Calculated properties

compound & symmetry & functional & volume [Å³ per atom] \\
\hline
InGaAl2O6 & Cm & DFT-PBE & 11.2 \\